Simulation summary

According to r2SCAN+D3(BJ), a (101)-oriented intermetallic V₈W surface (I4/mmm, no. 139) (thickness t = 8.5 Å) has a workfunction of 3.9 eV.

At the rev-vdW-DF2 level, the (100) surface plane of lead telluride PbTe₃ (P4/nmm, no. 129) (thickness t = 13.4 Å) shows a workfunction of 4.6 eV.

According to DFT (PBEsol), a (112̄0)-oriented C2 In1 S1 Zr4 surface (P6̄m2, no. 187) (thickness t = 8.4 Å) has a workfunction of 3.2 eV.

At the DFT (PBEsol) level, the (110) surface of FeRh5Pt4 (P4/mmm) (7.7 Å film) (remark: not the ground state) shows a workfunction of 5.4 eV.

At the vdW-DF2 level, the (001) surface of CaPdIn2 (Cmcm) (11.6 Å film) shows a workfunction of 4.0 eV.

At the HSEsol level, a (112̄0)-oriented La2 Sb1 Se1 surface (R3̄m, no. 166) (thickness t = 6.6 Å) shows a workfunction of 3.2 eV.

At the HSE06 hybrid DFT level, a (100)-oriented Se4 Si1 Y5 surface (I4/m, no. 87) (thickness t = 4.5 Å) shows a workfunction of 2.8 eV.

According to vdW-DF-cx, a (110)-oriented intermetallic Ti₂Rh surface (I4/mmm, no. 139) (thickness t = 10.7 Å) has a workfunction of 3.8 eV.

At the HSE06 hybrid DFT level, a (0001)-oriented slab of intermetallic Au₈AgZn₆ (~11 Å thick, indexed on the ordered crystal's axes, outermost Au replaced by Pd) (remark: doubtful: the k-mesh, or the interpolation on it, may be too coarse) shows a workfunction of 4.6 eV.

According to BEEF-vdW, a (110)-oriented intermetallic MgNb₂Rh₃ surface (P4/mmm, no. 123) (thickness t = 8.3 Å) has a workfunction of 4.5 eV.

According to r2SCAN meta-GGA, the (001) surface plane of iridium platinum germanide IrPtGe₂ (P2₁/m, no. 11) (thickness t = 18.6 Å) has a workfunction of 4.6 eV.

According to DFT-LDA, a (001)-oriented slab of zirconium titanium silicide ZrTiSi (~7 Å thick, indexed on the ordered crystal's axes, outermost Zr replaced by Hf) has a workfunction of 3.6 eV.

According to r2SCAN+SOC, a (010)-oriented intermetallic CaMg₂Ir surface (Cmcm, no. 63) (thickness t = 10.2 Å) has a workfunction of 2.5 eV.

Experimentally, ZnSe (F-43m) has a work function of 4.84 eV. At the r2SCAN+D3(BJ) level, the (110) surface of ZnSe (P42/mnm) (12.1 Å film) (remark: doubtful: the cell's symmetry or starting geometry may have kept it from a lower structure) shows a workfunction of 4.9 eV.

According to r2SCAN meta-GGA, the (010) surface plane of zirconium niobium carbide Zr₅NbC₆ (C2/m, no. 12) (thickness t = 9.8 Å) has a workfunction of 3.0 eV.

At the HSE06 hybrid DFT level, the (010) surface plane of platinum nickel germanide PtNiGe₂ (P2₁/m, no. 11) (thickness t = 9.0 Å) shows a workfunction of 4.9 eV.

At the DFT (PBEsol) level, a (110)-oriented Heusler TaCo₂Ga surface (thickness t = 6.2 Å) shows a workfunction of 4.6 eV.

At the r2SCAN meta-GGA level, a (101̄0)-oriented intermetallic Sc₃FeGa₃Sn₂ surface (P6̄2m, no. 189) (thickness t = 6.0 Å) shows a workfunction of 4.1 eV.

According to DFT (PBEsol), the (112̄0) surface plane of niobium vanadium tungsten carbide Nb₂VWC₃ (R3m, no. 160) (thickness t = 7.7 Å) has a workfunction of 3.9 eV.

According to HSE06 hybrid DFT, a (110)-oriented slab of intermetallic MnNi₃Ga (~8 Å thick, indexed on the ordered crystal's axes, outermost Ni replaced by Au) (remark: doubtful) has a workfunction of 4.4 eV.

According to HSE06 hybrid DFT, the (101) surface plane of titanium vanadium germanide Ti₂VGe₂ (P4/mbm, no. 127) (thickness t = 7.7 Å) has a workfunction of 4.1 eV.

At the r2SCAN meta-GGA level, a (110)-oriented intermetallic Sc₄FeAl₃ surface (P4/mmm, no. 123) (thickness t = 11.3 Å) shows a workfunction of 3.9 eV.

At the r2SCAN meta-GGA level, a (101̄0)-oriented intermetallic TaW₆ surface (R3̄, no. 148) (thickness t = 3.4 Å) shows a workfunction of 4.6 eV.

According to DFT-LDA, a (100)-oriented intermetallic BaCaZn surface (I4mm, no. 107) (thickness t = 13.5 Å) has a workfunction of 1.7 eV.

At the r2SCAN meta-GGA level, a (010)-oriented intermetallic Nb₄Ru₅Co surface (C2/m, no. 12) (thickness t = 8.4 Å) shows a workfunction of 4.5 eV.

At the HISS level, the (110) surface plane of scandium sulfide Sc₆S₅ (C2/m, no. 12) (thickness t = 5.2 Å) shows a workfunction of 2.9 eV.

According to HSE06 hybrid DFT, the (010) surface plane of magnesium zinc silicide Mg₂ZnSi (Amm2, no. 38) (thickness t = 9.7 Å) has a workfunction of 4.1 eV.

According to MS1, a (001)-oriented intermetallic MoNi₂ surface (Cmcm, no. 63) (thickness t = 6.2 Å) has a workfunction of 4.9 eV.

According to r2SCAN meta-GGA, a (100)-oriented intermetallic YPd₂Ga surface (Pnma, no. 62) (thickness t = 10.9 Å) has a workfunction of 4.3 eV.

At the r2SCAN meta-GGA level, a (311)-oriented intermetallic VMo surface (Fd3̄m, no. 227) (thickness t = 11.0 Å) shows a workfunction of 3.7 eV.

According to r2SCAN meta-GGA, the (010) surface of TaRh2 (Cmmm) (17.9 Å film) has a workfunction of 4.8 eV.

According to HSE06 hybrid DFT, a (112̄0)-oriented intermetallic Mg₄Pd₂GaAl surface (P6̄m2, no. 187) (thickness t = 6.6 Å) has a workfunction of 4.0 eV.